Computed values

HfTi2N [Cmmm]
functional: HSE06 hybrid DFT
calculated band gap Eg: 0.00 eV